- HfCu₂Se₂S in #12: r²SCAN shifted to the HSE06 gap calculated onset above band gap 0.29 eV, onset of direct absorption at 10 per μm 2.36 eV, direct absorption at 589 nm 6.6 per μm, efficiency of an ideal solar cell 0.5 μm thick by direct absorption 23.5 %
- In₂PtBa₆O in #225: r²SCAN electrons per atom (filled shells, Ba 5p) 5.9, band centre from the Fermi level (filled shells, Ba 5p) -14.32 eV, electrons per atom (filled shells, Pt 5d) 9.5, band centre from the Fermi level (filled shells, Pt 5d) -3.42 eV, electrons per atom (filled shells, In 5s) 1.7, band centre from the Fermi level (filled shells, In 5s) -4.71 eV
- CeMnO₅As in #15: r²SCAN+U shifted to the HSE06 gap refractive index at long wavelengths 1.72, electronic permittivity 2.96, refractive index at 589 nm 1.74, birefringence at long wavelengths 0.109, birefringence at 589 nm 0.114, onset of direct absorption at 1 per μm 4.76 eV
- Au₃Mn in #123: r²SCAN largest spin moment within a sphere 4.25 μB
- Ca2Zn15In2 in R-3m: r²SCAN calculated band gap 0.00 eV
- wolframite TaInO₄ in #13: r²SCAN electron mass (at 41° from c) 0.73 m_e, electron mass (along b) 1.2 m_e, electron mass (at 41° from the normal to the bc plane) 2.4 m_e
- CsLiIn2Br8 in R32: r²SCAN+rVV10 shifted to the HSE06 gap refractive index at 589 nm (across c) 1.90, refractive index at 589 nm (along c) 1.86
- Pt₉CoMg₂ in #123: r²SCAN resistivity times mean free path along worst axis 14.0 ×10⁻¹⁶ Ω m²
- AlAu₂Zr₃ in #123: r²SCAN shear modulus 44.5 GPa, Young's modulus 120 GPa, Poisson ratio 0.34, density 9.94 g/cm³, hydrostatic bulk modulus 126 GPa, universal anisotropy index 1.9
- C₆H₁₄O₉ in #15: r²SCAN+rVV10 energy above hull 511 meV/atom, cohesive energy 4.01 eV/atom, density 1.69 g/cm³
- NH₄SCN in #14: r²SCAN+rVV10 electron density of states mass 2.0 m_e, effective density of conduction states at 300 K 7.2e+19 per cm³, distance to the next conduction band 0.00 eV, hole mass 3.7 m_e, hole density of states mass 5.1 m_e, effective density of valence states at 300 K 2.9e+20 per cm³
- Ir₄RhSc₅ in #123: r²SCAN interband ε2 (0.5 eV) 89, interband ε2 (0.75 eV) 83, interband ε2 (1 eV) 67, interband ε2 (1.25 eV) 39, interband ε2 (1.5 eV) 24, interband ε2 (2 eV) 11
- La2AgSb in P4/mmm: r²SCAN+rVV10 wavelength (dip in reflectance) 480 nm, reflectance (dip in reflectance) 39 %
- TcAgCsF₆ in #163: r²SCAN volume 21.4 Å³/atom
- AlY₃N in #63: r²SCAN quadrupole coupling size (N) 0.102 MHz, highest NQR line (N) 0.081 MHz
- AuLi₁₀N₃ in #187: r²SCAN distance to the next valence band 0.15 eV